DFT results

When Nb2KRbO6 (I4mm, No. 107) is calculated with GGA-PBEsol, the maximum zone-centre vibrational frequency of the computational cell is 868.5 cm-1.
When Mg3HgTe4 (P-43m) is calculated with GGA-PBEsol, the maximum zone-centre vibrational frequency of the computational cell is 263.5 cm-1 and the energy of mixing ΔE_mix (reference states: HgTe and MgTe, both in space group F-43m) is 9.515 meV atom⁻¹.
When GeSn2Te3 (C2/m, No. 12) is calculated with PET-OMat-S (machine-learned potential), the maximum zone-centre vibrational frequency of the computational cell is 141.2 cm-1.
We ran HSE06 on SrPb2SiCl2 (C2/m) and found that its maximum zone-centre vibrational frequency of the computational cell is 323.3 cm-1.
We ran HSE06 on NbTaAl2O8 (Imm2, No. 44) and found that its maximum zone-centre vibrational frequency of the computational cell is 890.4 cm-1 and its energy of mixing ΔE_mix (reference states: AlNbO4 and AlTaO4, both in space group I41md) is 0.048 meV atom⁻¹.
We ran r²SCAN on NaLiCuPS4 (I-4) and found that its maximum zone-centre vibrational frequency of the computational cell is 522.5 cm-1.
We ran r²SCAN on AlCl3 (R-3c, No. 167) and found that its maximum zone-centre vibrational frequency of the computational cell is 363.1 cm-1.
When HfTe (I41md) is calculated with GGA-PBEsol, the maximum zone-centre vibrational frequency of the computational cell is 199.6 cm-1.
When BeSrSbH (P3m1, No. 156) is calculated with GGA-PBEsol, the maximum zone-centre vibrational frequency of the computational cell is 1462 cm-1.
We ran r²SCAN on AgCu3Ge2Se2Te4 (P1, No. 1) and found that its maximum zone-centre vibrational frequency of the computational cell is 236.8 cm-1 and its energy of mixing ΔE_mix (reference states: Ag2GeSeTe2 and Cu2GeSeTe2, both in space group Cmc21) is 4.355 meV atom⁻¹.
When LuY3O8 (Cm, No. 8) is calculated with r²SCAN, the maximum zone-centre vibrational frequency of the computational cell is 911.4 cm-1 and the energy of mixing ΔE_mix (reference states: YO2 and LuO2, both in space group C2/m) is 2.751 meV atom⁻¹.
We ran r2SCAN+D3(BJ) on Sr2BaBPO3 (P6_3mc, No. 186) and found that its maximum zone-centre vibrational frequency of the computational cell is 1251 cm-1 and its energy of mixing ΔE_mix (reference states: Sr3BPO3 and Ba3BPO3, both in space group P63/mmc) is -2.840 meV atom⁻¹.